First-principles data

molybdenum (Mo) by DFT-LDA => elastic stiffness constant C44 109.0 GPa [measured: C44 107 GPa (bcc (A2))]
wurtzite SiGe (P63mc) by SevenNet-0 (machine-learned potential) => elastic stiffness constant C44 30.22 GPa
Pt₆MoNb (P6̄m2) by SevenNet-0 (machine-learned potential) => elastic stiffness constant C44 48.20 GPa, Poisson's ratio (Hill) 0.404, longitudinal sound speed in the polycrystalline material 4.152 km s⁻¹, aggregate shear-wave velocity VS 1.665 km s⁻¹, ΘD (elastic) 223.4 K
CoMgO₂ (P3m1) by rigid-ion Morse (force field) (remark: not the ground state) => elastic stiffness constant C44 39.99 GPa
In₂TeS (R3̄m) by PET-MAD-S 1.6 (machine-learned potential) => elastic stiffness constant C44 23.48 GPa, Poisson's ratio (Hill) 0.316, longitudinal sound speed in the polycrystalline material 3.518 km s⁻¹, aggregate shear-wave velocity VS 1.826 km s⁻¹, ΘD (elastic) 204.6 K
Ta3Co2NiSi3 (P3m1) by PET-OMat-S (machine-learned potential) => elastic stiffness constant C44 52.86 GPa, Poisson's ratio (Hill) 0.338, longitudinal sound speed in the polycrystalline material 5.151 km s⁻¹, aggregate shear-wave velocity VS 2.546 km s⁻¹, ΘD (elastic) 343.7 K
Ga7N6As (R3m) by GFN1-xTB (tight binding) => elastic stiffness constant C44 31.44 GPa, Poisson's ratio (Hill) 0.297, longitudinal sound speed in the polycrystalline material 5.112 km s⁻¹, aggregate shear-wave velocity VS 2.747 km s⁻¹, ΘD (elastic) 375.6 K
TiCdO₂S (P4/mmm) by SevenNet-0 (machine-learned potential) => elastic stiffness constant C44 41.34 GPa, Poisson's ratio (Hill) 0.283, longitudinal sound speed in the polycrystalline material 6.960 km s⁻¹, aggregate shear-wave velocity VS 3.827 km s⁻¹, ΘD (elastic) 517.8 K
aluminum nitride (AlN) by CHGNet 0.3.0 (machine-learned potential) => elastic stiffness constant C44 69.95 GPa, Poisson's ratio (Hill) 0.354, theoretical Vickers hardness (Hv, empirical model) 10.56 GPa, longitudinal sound speed in the polycrystalline material 9.834 km s⁻¹, aggregate shear-wave velocity VS 4.673 km s⁻¹, ΘD (elastic) 712.0 K [measured: C44 118 GPa, Poisson's ratio 0.25 (hexagonal, ceramic), microindentation hardness 12 GPa (hexagonal), longitudinal speed of sound 10127 m/s, or 10.127 km/s (wurtzite), transverse speed of sound 6280 m/s, or 6.28 km/s (ceramic), Debye temperature 950 K (hexagonal, from elastic constants, from polycrystalline elastic constants)]
Heusler LiAg2In (Fm-3m) by optB88-vdW => elastic stiffness constant C44 34.70 GPa, Poisson's ratio (Hill) 0.384
CdSiBi₂ (P3m1) by MACE-MPA-0 (machine-learned potential) => elastic stiffness constant C44 4.02 GPa, Poisson's ratio (Hill) 0.465, longitudinal sound speed in the polycrystalline material 2.231 km s⁻¹, aggregate shear-wave velocity VS 0.569 km s⁻¹, ΘD (elastic) 58.81 K
ZrNbGe₂O₈ (I4̄m2) by MACE-MPA-0 (machine-learned potential) => elastic stiffness constant C44 67.71 GPa, Poisson's ratio (Hill) 0.322, longitudinal sound speed in the polycrystalline material 7.336 km s⁻¹, aggregate shear-wave velocity VS 3.761 km s⁻¹, ΘD (elastic) 550.0 K